Computed values

HgZn2AgMg2 (space group C2/m), ε_biax = +0.75% in the (001) plane by PET-OMat-S (machine-learned potential) → cell volume per atom 19.0 Å³ per atom
Ca4As2ClI (space group R-3m) by r2SCAN+D3(BJ)-ATM → cell volume per atom 28.2 Å³ per atom
chalcopyrite CuBSe2 (space group I-42d), ε_biax = -4.5% in the (100) plane by HSE → cell volume per atom 16.2 Å³ per atom
NiAs-type MgSe (space group P63/mmc), +1.5% biaxial strain in the (0001) plane by GGA-PBEsol → cell volume per atom 20.8 Å³ per atom
In3AgAs2S2 (space group P-4m2), at p = 3 GPa by GGA-PBEsol → cell volume per atom 24.8 Å³ per atom
PdCo4Fe (space group P2/m) by PET-OMat-S (machine-learned potential) → cell volume per atom 11.9 Å³ per atom
Cr2Mo6Sc3Zr (space group R3m) by GGA-PBEsol → cell volume per atom 16.9 Å³ per atom
Al2GeS (space group I-42d), ε_biax = -1% in the (110) plane by PBE0+SOC → cell volume per atom 21.6 Å³ per atom